Simulation summary

compound, symmetry, case, method, remark, result
amorphous In-Zn oxide (In:Zn = 1:2), -, "O atom (bonded to 1 In and 3 Zn at 1.90 to 2.22 Å), defect-free, quenched sample 5", HSE06 on r2SCAN geometries, such values missed their lab check; a learned potential made the glass, C_Q(¹⁷O) 1.67 MHz
"initially bare diamond(100), with symmetric dimers (2×1), then modified (added F: 4.0 per nm²)", -, "recoil ejection of F from the surface, kick along the outward normal to the F atom, which has 1 F-C bond to the surface and is outermost, 1.01 nm² cell at 0 K, one trajectory after a recoil of 5.59 eV", r2SCAN molecular dynamics, -, ΔPE at 7.6 fs 1.72 eV; ΔPE at 17.61 fs 3.55 eV; ΔPE at 31.84 fs 4.45 eV; ΔPE at 50.04 fs 4.65 eV
HfN, Fm-3m, "in shear on (110) along [1-10], other stresses relaxed", r2SCAN, past the first instability in r2SCAN, lowest Christoffel eigenvalue ρv² over all propagation directions at 10.5% shear strain 74.0 GPa; lowest Christoffel eigenvalue ρv² over all propagation directions at 14% shear strain 33.3 GPa
bimolecular gas-phase exchange InCl3 + BBr3 → InBrCl2 + BBr2Cl, -, -, ωB97X-D3(BJ), -, "first reactant's reacting In–Cl bond length 2.28 Å; Mayer bond order of the first reactant's reacting indium–chlorine bond 1.06; atomic charge of In in the first reactant from Hirshfeld population analysis 0.67 e; B–Br bond length (reacting bond, second reactant) 1.89 Å; Mayer bond order (MBO) of the reactive B–Br bond in the second reactant 1.38; Hirshfeld atomic charge q(B) in the second reactant 0.09 e"
amorphous GaZnO_x (Ga/Zn = 5/1), -, "O atom (neighbours Ga at 1.84 Å (which has 4 O), Ga at 1.91 Å (5 O), Ga at 1.98 Å (5 O)), defect-free, quenched sample 5, 1 eV broadening, energy scale calibrated to ZnO's measured peak", r2SCAN with a full core hole, such values missed their lab check; a learned potential made the glass, photon energy at which the O K-edge absorption cross section first reaches 0.25 Mb 532.80 eV; centroid energy of the O K-edge absorption spectrum between 528 and 548 eV 539.00 eV; location of the 1st of 3 maxima in the O K-edge absorption cross-section 534.5 eV; O K-edge NEXAFS peak energy (2nd peak out of 3) 539.0 eV; O K-edge photoabsorption peak location (no. 3 of 3) 545.1 eV
"dangling bond on Si bonded to two C and one O, near the interface between SiO2 and the underlying 3C-SiC(001)", -, "0.8 Å into the 3C-SiC from interface 1, total charge 0, reaction: Si• + H2O → Si-OH + H", r2SCAN+rVV10 + transition-state theory with a kT/h prefactor, "one path at one site in one model; the bonds that change differ from those named; a higher saddle may be missing; more than one step, with one saddle converged; not checked against measurements", "lg(kf/s⁻¹), ZPE-corrected, at 125 °C -13.5; lg(kf/s⁻¹), ZPE-corrected, at 400 °C -2.5"
"initially bare monoclinic HfO2(-111), then modified (O replaced by 2 Cl: 1.5 per nm²)", -, "recoil ejection of HfCl from the surface, kick along the outward normal to the group HfCl as a whole with ligands that it shared with its neighbours, which has 6 Hf-O, 1 Hf-Cl and 1 Cl-Hf bonds to the surface and whose Hf lies 2.49 Å below the highest atom, 1.31 nm² cell at 0 K", RPBE on r2SCAN geometries, not checked against measurements, "E_removal (neutral HfCl to infinite separation, unrelaxed) 18.70 eV"
amorphous Ga-Zn oxide (Ga:Zn = 1:5), -, "O atom (bonded to 4 Zn; 2.59 Å from the defect) at an O vacancy (charge 0; the missing O was bonded to 4 Zn; nearest metals Zn at 1.3 Å, Zn at 1.7 Å, Zn at 1.8 Å, Zn at 2.9 Å and Zn at 3.5 Å)", r2SCAN, such values missed their lab check; a learned potential made the glass, C_Q(¹⁷O) -1.88 MHz; ηQ 0.57
oxygen vacancy (V_O) close to the interface between amorphous HfO2 and amorphous SiO2 (model 2), -, "5.3 Å into the amorphous SiO2 from interface 1, total charge 0, reaction: Si-Si + H2 → Si-H + H-Si", HSE06, one path at one site in one model; not checked against measurements, "forward activation energy 1.84 eV; Ea,rev 2.97 eV; total-energy change from initial to final state -1.13 eV"
reaction MoO2Cl2(g) + 5 SiH2I2(g) → MoSi2(s) + SiCl2(g) + 2 SiO(g) + 5/2 H2(g) + 5 HI(g) + 5 I(g), -, -, ωB97M(2) with measured sublimation enthalpies and rev-vdW-DF2's formation energy of the solid, the same calculation in ωB97M-V missed its lab check, "change in enthalpy on reaction, ΔH, at 298 K 12.56 eV"
cubic BAs, F-43m, "complex formed by an As-on-B antisite defect and an As-on-B antisite defect, in its lowest form at each charge", HSEsol, the spin is unsure; the pair may not be bound; not checked against measurements, "defect relaxation volume in charge state +2 at EF = E_VBM 33.7 Å3; trace of the relaxation volume tensor for q = +2, EF at the CBM 31.7 Å3; biaxial strain coefficient of the defect formation energy ((001) plane, tensile positive), lowest value over all orientations, charge state +2, Fermi energy at the valence-band edge -511 meV/%; maximum dE_f/dε over defect orientations for biaxial tensile strain in the (001) plane, q = +2, EF at the VBM -409 meV/%; dE_f/dε for uniaxial stress ∥ [110] (ε > 0 in tension, q = +2, EF = E_VBM, min. over orientations) -271 meV/%; max. dE_f/dε over orientations (uniaxial stress ∥ [110], tensile ε > 0, q = +2, EF = E_VBM) -191 meV/%"
oxidation of SiH3-GeH3 (cluster model of SiGe) at the Si-Ge bond by CH₃CO₃H in the presence of HF in water, -, "3 further explicit waters, etchant at 1 mol/L, its parts already together, one-step oxidation", ωB97M-V/SMD//B3LYP-D4, this method missed its lab check; ωB97M-V's barriers for Ge and SiGe are far above those from measured etch rates, "contribution of the gas-phase electronic energy to Δ‡G at T = 25 °C 91.8 kJ mol⁻¹; solvation contribution to the Gibbs free energy of activation (implicit solvent, 25 °C) -21.9 kJ mol⁻¹; zero-point energy contribution to the Gibbs free energy of activation at 25 °C -0.4 kJ mol⁻¹; thermal enthalpy correction to ΔG‡ (excluding ZPE) at 25 °C 0.9 kJ mol⁻¹; activation entropy term −TΔS‡ at 25 °C 48.0 kJ mol⁻¹"
β-Si3N4(0001) surface with 6.0 NH2 groups and 6.0 NH groups per nm², -, "etch step (*N)2(*NH)SiBr + HCl(g) → (*N)2SiBrCl···*NH2 (HCl adding across the Si-N back bond (to *NH)), 1.50 nm² cell", r2SCAN+rVV10, not checked against measurements; other bonds change too, product energy relative to the separated reactants -0.54 eV
"Ca and Hf co-doped wurtzite GaN (8.33% and 8.33% of cation sites, respectively)", -, "(0001) film at -2% biaxial strain, one quasi-random Ga40Ca4Hf4N48 cell, uniform polarization reversal through the layered hexagonal structure", r2SCAN+rVV10, this method missed its lab check; real films switch at far lower fields, "homogeneous-switching coercive field from the path's steepest slope, forward 43.2 MV/cm; backward intrinsic coercive field (maximum-slope estimate from the switching path) 40.6 MV/cm"
Sb at an Mo site in a-Mo2C, -, mean over sites, r2SCAN, a learned potential made the glass, atoms-in-molecules (AIM) charge on Sb -0.22 e; volume enclosed by the zero-flux surfaces around Sb 18.9 Å3; local moment on the Sb atom 0 μ_B; dNN of Sb 2.60 Å
bare α-Al2O3(1-102), -, "N atom (bonded to 2 H and C, and to Al of the surface; donating an H bond to O) of intact adsorbed aniline, coverage 0.82 per nm²", HSE06 ΔSCF on r2SCAN+rVV10 geometries, -, "N 1s BE (vs. E_vac of the adsorbate-free surface, one-point calibration to experiment) 405.89 eV"
a Si vacancy near the interface of Al2O3 on 4H-SiC(0001), -, "0.8 Å into the 4H-SiC from interface 1, the Si face, (0001), of 4H-SiC against Al2O3, at a site bonded to 3 C + 1 O", HISS, one site in one model; a metastable level in HSE06; the defect moves or rebonds away from this site; includes a wider rearrangement of the stack; not converged with the cell's size; the same calculation in HSE06 missed its lab check, position of the -2/-3 charge transition level relative to the valence-band maximum of 4H-SiC 1.34 eV
gas-phase reaction Ru(C2H5)Cp(CO)2 + Si(NH2)4 → Ru(C2H5)(NH2)(CO)2 + Si(NH2)3(cyclo[CHCHCHCHCH]), -, second reactant: a molecular model of an amino group; surface modeled: silicon nitride, ωB97M-V//ωB97X-D3(BJ), "another of the model's groups binds in the highest saddle, which may lie too low", ratio of the Eckart tunneling-corrected to the uncorrected rate constant for the highest TS at 100 °C 1; ratio of the Eckart tunneling-corrected to the uncorrected rate constant for the highest TS at 200 °C 1; ratio of the Eckart tunneling-corrected to the uncorrected rate constant for the highest TS at 300 °C 1; ratio of the Eckart tunneling-corrected to the uncorrected rate constant for the highest TS at 400 °C 1
the reaction Ni(iPr-dad)2* → Ni(iPr-dad)* + iPr-dad* on Ni/Si-terminated NiSi(111) precovered with 3.9 I per nm², -, "1.54 nm² cell, iPr-dad: 1,4-diisopropyl-1,4-diazabutadiene", r2SCAN+rVV10//rev-vdW-DF2, the same calculation in rev-vdW-DF2 missed its lab check on clean surfaces' barriers; a lower path may have been missed, activation energy from the adsorbed reactant 0.69 eV
rutile SnO2, P42/mnm, "Tc on Sn's site, charge +2, spin 1/2, about D2h symmetry, nucleus: O with 3 Sn at 2.04 to 2.10 Å, 3.78 Å from the atom with the most spin, mean of 4 alike", HSE06, -, isotropic part of the ¹⁷O hyperfine tensor -6.53 MHz; A_dip(¹⁷O) (A∥ = A_iso + 2A_dip) -1.86 MHz; electric quadrupole interaction constant eQV_zz/h of O-17 6.89 MHz; quadrupolar asymmetry parameter ηQ 0.22; site spin magnetisation (Voronoi-cell integration) 0.010 electrons; Ns↑ − Ns↓ in the atom's PAW sphere 0.001 electrons
"As dangling bond with one As, one Ga and one In back-bond near the Al2O3/As-terminated In0.5Ga0.5As(001) interface", -, "1.4 Å into the In0.5Ga0.5As from interface 2, the lower As-terminated (001) face of In0.5Ga0.5As against Al2O3, total charge 0, reaction: As-H → H in one of that atom's back bonds", HSE06, one path at one site in one model; the bonds that change differ from those named; the reactants have a lower arrangement; not checked against measurements, forward activation energy 0.67 eV; total-energy change from initial to final state -0.82 eV
HfC, Fm-3m, "Cl bound to the C vacancy, Cl next to 6 Hf", r2SCAN, -, nearest Cl–Hf separation 2.51 Å; off-center displacement of Cl from the vacancy at the nearest ideal C site 0.00 Å
MgZn3Se4, P-43m, "Fe at the Mg position, an ordered alloy", r2SCAN with HSE06 band edges, a charge may not be stable; this method missed its lab check, minimum stable charge q_min -1 e
oxygen vacancy near the SiO2/GaN(1-100) interface, -, "0.7 Å into the amorphous SiO2 from interface 1, total charge 0, reaction: the O vacancy + H2 → 2 H on its cations", HSE06 + transition-state theory with a kT/h prefactor, one path at one site in one model; an end point may not be fully relaxed; the end differs between HSE06 and r2SCAN; not checked against measurements, zero-point-corrected log10 of the reverse reaction rate in s⁻¹ at 125 °C 0.4; zero-point-corrected log10 of the reverse reaction rate in s⁻¹ at 400 °C 5.7